First-principles data

[GLLB-SC] TiHfCaBaO6 (I-4), under 10 GPa pressure (remark: doubtful): electron effective mass = 1.41 m_0
[PBEsol] YBe2N2Cl (P-6m2), under biaxial strain of -0.8% in the (0001) plane: electron effective mass = 0.98 m_0
[PBE] GeSiO4 (P21): electron effective mass = 0.59 m_0
[GFN1-xTB (tight binding)] W2Se3S, nanosheet, ε = +3% along the shortest lattice translation, zero transverse strain: electron effective mass = 0.42 m_0
[r2SCAN+rVV10] GaAl2BAs4 (P-42m): electron effective mass = 0.22 m_0
[PBEsol] Ga5InP3As3 (Pm), -3% [100] uniaxial strain: electron effective mass = 0.06 m_0
[LDA] AlGaIn6N8 (P3m1), under biaxial strain of +1.5% in the (0001) plane: electron effective mass = 0.06 m_0
[LDA] ReO3-type scandium fluoride (remark: doubtful): electron effective mass = 1.50 m_0
[PBE] vacancy-ordered double perovskite cesium hafnium chloride (remark: doubtful): electron effective mass = 2.27 m_0
[r2SCAN] Hf2LaNaO6 (I-42m) (remark: doubtful): electron effective mass = 1.25 m_0
[LDA] Ge4SSe3 (Cm): electron effective mass = 0.22 m_0
[LDA] PbFCl-type zirconium oxysulfide: electron effective mass = 0.39 m_0
[LAK] Sn4Se5S3 (Cm), +2% biaxial strain in (010), no Poisson relaxation: electron effective mass = 0.37 m_0
[PBE+U] ZnCdS2 (P3m1), +3% biaxial strain in (0001), no Poisson relaxation: electron effective mass = 0.15 m_0
[PBE] Mg8S7Se (P3m1), -1% [0001] uniaxial strain: electron effective mass = 0.25 m_0
[MS2] CuGaS2 (P63/mmc): electron effective mass = 0.29 m_0 [measured: CuGaS2 (I-42d): electron mass 0.13 m_e (phase-shift-difference)]